P4₂/mnm TiO₂(110)/F4̄3m BAs(111)B interface by r2SCAN+rVV10 with HSE06 band edges => valence band offset of the film with respect to the substrate -2.87 eV, conduction band offset of the film with respect to the substrate -1.25 eV
Fm3̄m TmN(100)/Pmn2₁ Cu₂HgSiSe₄(110) interface by r2SCAN+rVV10 with HSE06 band edges (remark: 4f levels left out) => valence band offset of the film with respect to the substrate -0.134 eV, conduction band offset of the film with respect to the substrate -0.239 eV
P6₃/mmc MoTe₂(0001)/F4̄3m CdTe(111)A interface, fit 2 by r2SCAN+rVV10 with HSE06 band edges => valence band offset of the film with respect to the substrate -0.317 eV, conduction band offset of the film with respect to the substrate -0.399 eV [experimental value: the interface of MoTe2 with CdTe: valence band offset = 0.03 eV (MoTe2's edge is the higher, CdTe(111) film on MoTe2(0001), photoemission)]
F4̄3m AlP(110)/Fd3̄m Bi₂Sn₂O₇(110) interface by r2SCAN+rVV10 with HSE06 band edges => valence band offset of the film with respect to the substrate 1.86 eV, conduction band offset of the film with respect to the substrate 0.618 eV
F-43m BeSe(110) on Fd-3m Ge(110), fit 2 by r2SCAN+rVV10 with HSE06 band edges => valence band offset of the film with respect to the substrate -1.52 eV, conduction band offset of the film with respect to the substrate 1.14 eV
P6₃/m Si₃N₄(101̄0)/I4̄2d CuInS₂(110) interface by r2SCAN+rVV10 with HSE06 band edges => valence band offset of the film with respect to the substrate -1.18 eV, conduction band offset of the film with respect to the substrate 3.42 eV
F4̄3m BAs(110)/P4₂/m PdS(110) interface by r2SCAN+rVV10 with HSE06 band edges => valence band offset of the film with respect to the substrate 0.737 eV, conduction band offset of the film with respect to the substrate 1.61 eV
P-3m1 CaMg2Bi2(0001) on F-43m InP(111)A, fit 3 by r2SCAN+rVV10 with HSE06 band edges => valence band offset of the film with respect to the substrate 0.946 eV, conduction band offset of the film with respect to the substrate 0.134 eV